Crystal; System; Functional; Remark; Saturation coverage (until sites run out or further molecules gain over 1.3 eV less than the first) [molecules per nm²]
amorphous HfO2 with 6.7 OH per nm²; inhibitor layer of butyltrihydroxysilane (bound by Si(nBu)(OH)3 + OH* → SiC4H11O3* + H2O), 1.19 nm² cell; ωB97M-V//r2SCAN+rVV10; "r2SCAN+rVV10 missed its lab check on layers' densities and losses; one patch of a glass that a learned potential made; sensitive to the site; some protons have moved"; 4.2